Simulation summary

According to r2SCAN meta-GGA, MgRh14Ir (space group P4/mmm, tetragonal) has a wavelength (dip in reflectance) of 390 nm and a reflectance (dip in reflectance) of 74 %. At the r2SCAN+rVV10 level, C7H9FO3 (space group P2_12_12_1, orthorhombic) shows a computed least direct gap of 3.54 eV. At the r2SCAN meta-GGA level, CoNi2 (space group C2/m, monoclinic) shows a field gradient Vzz (Co) of 1.55 ×10²¹ V/m², a field gradient's asymmetry (Co) of 0.41, a quadrupole coupling size (Co) of 15.7 MHz and a highest NQR line (Co) of 3.31 MHz. According to r2SCAN+rVV10, Ac3SbN2 (space group Cmcm, orthorhombic) has a computed least direct gap of 1.33 eV and a computed band gap with spin-orbit coupling of 1.14 eV. At the r2SCAN meta-GGA level, ThMg3Rh4 (space group R-3m, rhombohedral) shows an electrons per atom (filled shells, Th 6d) of 3.0, a band centre from the Fermi level (filled shells, Th 6d) of -3.29 eV, an electrons per atom (filled shells, Th 5f) of 0.8, a band centre from the Fermi level (filled shells, Th 5f) of -2.29 eV, an electrons per atom (filled shells, Rh 4d) of 8.6 and a band centre from the Fermi level (filled shells, Rh 4d) of -2.35 eV. At the r2SCAN+rVV10 level, Fr2EuH4 (space group I4/mmm, tetragonal) shows a sizes of spin moments (with spin-orbit coupling, Eu) of 6.62 μB. According to r2SCAN meta-GGA, Ti5Ru6Sb (space group Immm, orthorhombic) has a computed band gap with spin-orbit coupling of 0.00 eV. At the r2SCAN meta-GGA level, CuCr4GeS8 (space group F-43m, cubic) shows a reflectance (450 nm) of 34 %, a reflectance (550 nm) of 39 %, a reflectance (633 nm) of 32 % and a reflectance (650 nm) of 32 %. According to r2SCAN meta-GGA, Li8PuS6 (space group R-3) has a hole mass (in the ab plane) of 2.0 m_e and a hole mass (along c) of 2.5 m_e. At the r2SCAN meta-GGA level, La5InGa4 (space group P4/mmm, tetragonal) shows an electrons per atom (filled shells, La 5d) of 2.2, a band centre from the Fermi level (filled shells, La 5d) of -1.89 eV, an electrons per atom (filled shells, La 4f) of 0.2, a band centre from the Fermi level (filled shells, La 4f) of -1.00 eV, an electrons per atom (filled shells, In 5s) of 1.2 and a band centre from the Fermi level (filled shells, In 5s) of -5.30 eV. According to r2SCAN meta-GGA, TiCu3Zn4 (space group P4/mmm, tetragonal) has an elastic constant (C11) of 197 GPa, an elastic constant (C12) of 61.3 GPa, an elastic constant (C13) of 112 GPa, an elastic constant (C33) of 142 GPa, an elastic constant (C44) of 93.9 GPa and an elastic constant (C66) of 41.3 GPa. At the r2SCAN meta-GGA level, Hf3Zr3CuSb2 (space group P-62m, hexagonal) shows an elastic constant (C11) of 228 GPa, an elastic constant (C12) of 80.3 GPa, an elastic constant (C13) of 85.9 GPa, an elastic constant (C33) of 172 GPa and an elastic constant (C44) of 86.5 GPa. At the r2SCAN+rVV10 level, CsMgScSe3 (space group P2_1/m, monoclinic) shows an electrons per atom (filled shells, Cs 5p) of 6.0, a band centre from the valence band top (filled shells, Cs 5p) of -8.09 eV, an electrons per atom (filled shells, Sc 3d) of 1.6, an electrons per atom (filled shells, Se 4p) of 5.1 and a band centre from the valence band top (filled shells, Se 4p) of -1.80 eV. According to r2SCAN meta-GGA, Ta4AlB (space group P4/mcc, tetragonal) has a shear modulus of 136 GPa, a Young's modulus of 336 GPa, a Poisson ratio of 0.24, a density of 13.8 g/cm³, a hydrostatic bulk modulus of 215 GPa and a universal anisotropy index of 0.27. At the r2SCAN meta-GGA level, BaPd (space group Cmcm, orthorhombic) shows an elastic constant (C11) of 55.2 GPa, an elastic constant (C12) of 23.9 GPa, an elastic constant (C13) of 24.6 GPa, an elastic constant (C22) of 44.0 GPa, an elastic constant (C23) of 28.2 GPa and an elastic constant (C33) of 51.3 GPa. At the r2SCAN meta-GGA level, Fe3PdAs4 (space group Pm, monoclinic) shows a nearest neighbours (Fe–As) of 2.33 Å and a nearest neighbours (Pd–As) of 2.47 Å.